Crystal & Space group & Case & Functional & Remark & Result \\
\hline
Ta2RuNiSi2 & R-3m & on the lattice of Hf2RuNiSi2 & PBEsol & - & DOS within ~0.2 eV of E_F 0.471 states/eV per atom \\
ordered PbZr₀.₅Ti₀.₅O₃ & P4/mmm, no. 123 & - & LDA & doubtful & electron effective mass m* 0.71 m_e \\
AlB₂N₃ & Cmc2₁, no. 36 & - & PET-OMat-S (machine-learned potential) & - & average volume per atom 7.3 Å³/atom \\
ordered ZnSn₀.₅Ge₀.₅O₃ & R3, no. 146 & +3% biaxial strain parallel to (101̄0), zero out-of-plane strain & PBE & - & average nearest-neighbor distance 1.999 Å; minimum first-shell distance around O 1.939 Å; distance from oxygen to the furthest atom in its first coordination sphere 2.369 Å \\
SbB2As3 & P-6m2 & - & PBE+D3(BJ) & - & DOS within ~0.4 eV of E_F 0.177 states/eV per atom \\
pyrophanite (MnTiO₃) & R3̄, no. 148 & under uniaxial strain of +2% in the [0001] direction & rigid-ion Morse (force field) & - & E_strain 2.786 meV per atom; stress along the uniaxial loading direction (positive for tension) 3.994 GPa \\
MnCoPtNi₅ & Pmmm, no. 47 & - & optB88-vdW & - & DOS within ~0.2 eV of E_F 1.306 states/eV per atom; spin polarization around the Fermi energy -42.06 %; largest atomic spin magnetic moment 3.273 Bohr magnetons \\
TiVO₄ & Cmmm, no. 65 & under uniaxial strain of +1% in the [001] direction & PW91 & - & DOS within ~0.2 eV of E_F 0.510 states/eV per atom; spin polarization around the Fermi energy 97.86 %; largest atomic spin magnetic moment 0.914 Bohr magnetons \\